Q: What does MS0 give for Cu₂BeI₄ (space group #121)?
A: The conduction-band effective mass is 0.25 m_e.